DFT results

AlCHf3N [#164], Vac_Hf^0 defect (next to 6 N), 48-atom cell, from the pure elements; DFT-PBEsol; formation energy 2.80 eV
Ge3SiSn6 [#8], Vac_Sn^0 defect (site 3 of 6), 30-atom cell, from the pure elements; BLYP (remark: doubtful: it includes the strain energy of another functional's geometry); formation energy -0.25 eV
inverse Heusler Fe2CoSi [F-43m], neutral Co vacancy, 32-atom cell, from the pure elements; mBEEF (remark: doubtful: it includes the strain energy of another functional's geometry); formation energy 2.15 eV
RbAuCdS2 [Pcca], neutral Au-on-Cd antisite, 40-atom cell, from the pure elements; DFT-r2SCAN; formation energy 2.14 eV
CoO3Pd [#148], Co_Pd^0 defect, 40-atom cell, from the pure elements; DFT-r2SCAN (remark: doubtful: the cells may be in different spin or electronic states, so their differences needn't come from the stated change); formation energy -2.99 eV
Co2Hf3Ni2Si5 [#25], Vac_Hf^0 defect (site 2 of 2), 24-atom cell, from the pure elements; DFT-r2SCAN (remark: doubtful); formation energy 3.04 eV
MgCd7Te8 [Fmm2], neutral Te vacancy (site 4 of 4), 32-atom cell, from the pure elements; PET-OMat-S (machine-learned potential); formation energy 2.69 eV
Co5Fe9Mn2 [#123], Vac_Co^0 defect (site 3 of 3), 32-atom cell, from the pure elements; MACE-MPA-0 (machine-learned potential); formation energy 2.02 eV
ScPd5In4 [P4/mmm], neutral In-on-Sc antisite, 40-atom cell, from the pure elements; MACE-MPA-0 (machine-learned potential); formation energy 0.85 eV
InN4Sc2Y [#65], In_Sc^0 defect, 32-atom cell, from the pure elements; DFT (LDA) (remark: doubtful: it includes the strain energy of another functional's geometry); formation energy 4.37 eV
InAl2B3N6 [Cm], neutral N vacancy (site 1 of 6), 36-atom cell, from the pure elements; DFT-PBEsol; formation energy 3.72 eV
Zn3Se2Te [P3m1], neutral Te interstitial, 48-atom cell, from the pure elements; DFT-r2SCAN; formation energy 3.44 eV
Hf2O8TiZr [#111], Vac_O^0 defect (3-fold site), 24-atom cell, from the pure elements; optB86b-vdW (remark: doubtful: it includes the strain energy of another functional's geometry); formation energy 6.26 eV
Al5Ge [#65], B_i^0 defect, 36-atom cell, Ge-rich; PET-OMAD-S (machine-learned potential); formation energy 0.92 eV
AuCu2In [I-4m2], neutral In-on-Au antisite, 36-atom cell, from the pure elements; DFT (LDA) (remark: doubtful: it includes the strain energy of another functional's geometry); formation energy 0.61 eV
Po [R-3m], neutral Po vacancy, 32-atom cell, from the pure elements; DFT-PBEsol; formation energy 0.60 eV
Fe7Ga2Sc3 [#12], Vac_Sc^0 defect (20-fold site), 36-atom cell, from the pure elements; DFT-r2SCAN; formation energy 3.65 eV
Cl6KLaNa2 [#146], Vac_Cl^0 defect (site 2 of 2), 30-atom cell, from the pure elements; DFT-PBEsol; formation energy 4.33 eV
Cd3SeTe2 [Cm], neutral Cd vacancy (site 4 of 6), 36-atom cell, from the pure elements; DFT-HSE06 (remark: doubtful: it includes the strain energy of another functional's geometry); formation energy 3.78 eV
Si6Ti9V [#149], Va_Ti^0 defect (site 2 of 4), 32-atom cell, from the pure elements; DFT-PBEsol; formation energy 2.84 eV
Al3Co2Ni [#123], Vac_Al^0 defect (next to 4 Co and 4 Ni), 24-atom cell, from the pure elements; DFT-HSE06 (remark: doubtful: it includes the strain energy of another functional's geometry); formation energy 2.71 eV
Ca3Pt7Zn2 [C2/m], neutral Pt vacancy (7-fold site), 36-atom cell, from the pure elements; PET-OMAD-S (machine-learned potential); formation energy 1.92 eV
VMnNi14 [P4/mmm], neutral H interstitial, 32-atom cell, from the pure elements; MACE-MPA-0 (machine-learned potential); formation energy -0.11 eV
Al8NP7 [#115], Vac_N^0 defect, 64-atom cell, from the pure elements; DFT-r2SCAN; formation energy 4.93 eV
Cd3S4Sn [#123], Vac_Cd^0 defect (site 2 of 2), 32-atom cell, from the pure elements; DFT-HSE06 (remark: doubtful: it includes the strain energy of another functional's geometry); formation energy 1.51 eV
PdRu3Sc4 [#123], Vac_Pd^0 defect, 32-atom cell, from the pure elements; r2SCAN+rVV10; formation energy 2.52 eV
Mo2Se8TaW [#8], Mo_Se^0 defect (site 8 of 8), 24-atom cell, from the pure elements; DFT-HSE06 (remark: doubtful: it includes the strain energy of another functional's geometry); formation energy 3.87 eV
AuCu2GeTe4 [I-42m], neutral Ge interstitial, 32-atom cell, from the pure elements; r2SCAN+SOC (remark: doubtful: it includes the strain energy of another functional's geometry); formation energy 0.85 eV
NbPt3 [#139], Vac_Nb^0 defect, 36-atom cell, Pt-rich; BEEF-vdW (remark: doubtful: it includes the strain energy of another functional's geometry); formation energy 0.45 eV
PdAu2Ag5 [Pbam], neutral Pd-on-Au antisite, 32-atom cell, from the pure elements; PET-MAD-S 1.6 (machine-learned potential); formation energy 0.07 eV
Zr2NiAl8 [P4/mmm], neutral Zr-on-Al antisite (site 2 of 3), 44-atom cell, from the pure elements; DFT-r2SCAN; formation energy 0.44 eV
As2Rb2Si [#72], Si_i^0 defect, 30-atom cell, from the pure elements; AM05 (remark: doubtful: it includes the strain energy of another functional's geometry); formation energy 1.85 eV